Calculated properties

Compound & Space group & Case & Method & Remark & Result \\
\hline
monoclinic Y$_{10}$BC & P2$_1$/m & 2/2 SL & PBEsol & - & density of states within about 0.4 eV of the Fermi level 1.326 states/eV per atom \\
orthorhombic CoNiPdInSb & Pmm2 & 1/1 SL & GAM & - & density of states within about 0.4 eV of the Fermi level 0.749 states/eV per atom; spin polarisation near the Fermi level -22.21 %; largest spin moment on one atom 0.866 μB \\
tetragonal ordered Ta$_{0.25}$Nb$_{0.75}$Co & I4mm & - & HSE06 & - & density of states within about 0.4 eV of the Fermi level 0.770 states/eV per atom \\
FeCo2Ga & Fm-3m & - & PBEsol+SOC & - & density of states within about 0.4 eV of the Fermi level 0.526 states/eV per atom; largest spin moment on one atom 2.735 μB; largest orbital moment on one atom, in size 0.052 μB \\
monoclinic Hf$_4$Mo & C2/m & - & HSE06 & - & density of states within about 0.4 eV of the Fermi level 0.762 states/eV per atom \\
hexagonal ordered Zr$_{0.5}$Ti$_{0.5}$Te & P-6m2 & 4/4 SL & r2SCAN & - & density of states within about 0.4 eV of the Fermi level 0.381 states/eV per atom \\
tetragonal Hf$_2$Ni$_8$AgHg & P-4m2 & 1/1 SL & r2SCAN & - & density of states within about 0.4 eV of the Fermi level 0.670 states/eV per atom \\
orthorhombic GeScBiS$_2$Te$_2$ & Pmm2 & 2/2 SL & PBEsol & doubtful & density of states within about 0.4 eV of the Fermi level 0.099 states/eV per atom \\
rhombohedral Nb$_3$Ti$_2$Mo$_2$ & R-3m & - & HSE06 & - & density of states within about 0.4 eV of the Fermi level 0.856 states/eV per atom \\
rhombohedral Lu$_4$Sb$_2$BiAs & R-3m & 1/1 SL & HSE06 & - & density of states within about 0.4 eV of the Fermi level 0.118 states/eV per atom \\
PtRhIn4 & Pmmn & 2 + 2 superlattice & PBEsol & doubtful: the k-mesh, or the interpolation on it, may be too coarse & density of states within about 0.4 eV of the Fermi level 0.426 states/eV per atom \\
tetragonal ordered Co$_3$Al$_{0.5}$Ga$_{0.5}$ & P4/nmm & 2/2 SL & r2SCAN & - & density of states within about 0.4 eV of the Fermi level 0.659 states/eV per atom; spin polarisation near the Fermi level -50.00 %; largest spin moment on one atom 1.763 μB \\
cubic Rb$_2$InCuCl$_6$ & Fm-3m & - & PBEsol & - & density of states within about 0.4 eV of the Fermi level 0.224 states/eV per atom \\
MoWPt4Pd4 & P2/m & 1 + 1 superlattice & GAM & - & density of states within about 0.4 eV of the Fermi level 0.788 states/eV per atom \\
tetragonal NiPdAl & P4/mbm & 1/1 SL & PBEsol & - & density of states within about 0.4 eV of the Fermi level 0.547 states/eV per atom \\
orthorhombic ordered Ba$_{0.5}$Sr$_{0.5}$Ga$_3$Al & Pmn2$_1$ & 2/2 SL & mBEEF & - & density of states within about 0.4 eV of the Fermi level 0.266 states/eV per atom \\
cubic Ca$_3$MgN & Pm-3m & - & LDA & - & density of states within about 0.4 eV of the Fermi level 0.699 states/eV per atom \\
orthorhombic LaSc$_3$As$_2$P$_2$ & Cmmm & 1/1 SL & BEEF-vdW & - & density of states within about 0.4 eV of the Fermi level 0.145 states/eV per atom \\
MoP & P63/mmc & - & r2SCAN & - & density of states within about 0.4 eV of the Fermi level 0.399 states/eV per atom \\
tetragonal CoPt$_2$ & I4/mmm & - & r2SCAN & - & density of states within about 0.4 eV of the Fermi level 0.760 states/eV per atom; spin polarisation near the Fermi level -47.04 %; largest spin moment on one atom 2.226 μB \\
ZrTiTa2V4Ge4 & Pmm2 & 2 + 2 superlattice & r2SCAN & - & density of states within about 0.4 eV of the Fermi level 0.468 states/eV per atom \\
MoSi2-type TaNi$_2$ & - & - & r2SCAN & - & density of states within about 0.4 eV of the Fermi level 0.431 states/eV per atom \\
hexagonal Hf$_3$Zr$_3$FeSe$_2$ & P-62m & 1/1 SL & HSE06 & - & density of states within about 0.4 eV of the Fermi level 0.433 states/eV per atom \\
Ti & Im-3m & - & r2SCAN & - & density of states within about 0.4 eV of the Fermi level 2.179 states/eV per atom \\
tetragonal Ta$_3$Ag & P4/mmm & - & BEEF-vdW & - & density of states within about 0.4 eV of the Fermi level 0.909 states/eV per atom \\
tetragonal Al$_6$BiSbTe$_4$ & P4/nmm & 2/2 SL & r2SCAN & - & density of states within about 0.4 eV of the Fermi level 0.324 states/eV per atom \\
orthorhombic W$_2$CoIr & Pmma & 1/1 SL & OFR2 & - & density of states within about 0.4 eV of the Fermi level 0.822 states/eV per atom \\
rhombohedral CrMoO$_4$ & R3m & 1/1 SL & rev-vdW-DF2 & - & density of states within about 0.4 eV of the Fermi level 0.137 states/eV per atom \\
orthorhombic ordered TaMo$_{1.5}$W$_{1.5}$ & Pmmn & 2/2 SL & PBEsol & - & density of states within about 0.4 eV of the Fermi level 0.441 states/eV per atom; shear modulus (Hill average) 124.8 GPa; Young's modulus (Hill average) 325.9 GPa; Poisson's ratio (Hill average) 0.305; longitudinal speed of sound in a polycrystal 5.337 km/s; transverse speed of sound in a polycrystal 2.825 km/s \\
tetragonal Y$_6$Ga$_2$CN & P4/mmm & 1/1 SL & HSE06 & - & density of states within about 0.4 eV of the Fermi level 0.250 states/eV per atom \\
tetragonal ZrPtCuIn & P4$_2$/mmc & - & r2SCAN & - & density of states within about 0.4 eV of the Fermi level 0.399 states/eV per atom \\
tetragonal LaAg$_2$AlIn & I4mm & 3/3 SL & TM & - & density of states within about 0.4 eV of the Fermi level 0.636 states/eV per atom \\